CuLa₂KTeS₃ (space group Cmcm), element: K
functional: PBEsol
lowest frequency of the zone-centre optic modes and the cell-doubling phonons, calculated with PBEsol: 21 cm⁻¹

RbLa2CuTeS3 (space group Cmcm), element: Rb
functional: PBEsol
lowest frequency of the zone-centre optic modes and the cell-doubling phonons, calculated with PBEsol: 22 cm⁻¹

ZnErCsTe₃ (space group Cmcm)
functional: PBEsol
lowest frequency of the zone-centre optic modes and the cell-doubling phonons, calculated with PBEsol: 11 cm⁻¹